First-principles data

At the MACE-MPA-0 (machine-learned potential) level, tetragonal PdIn2 [I4/mcm] (remark: without LO-TO splitting) shows a highest zone-center phonon frequency of 179 cm-1. At the PBEsol level, Mg3ZnSe4 [Cm] shows a volume of 25.2 Å³/atom.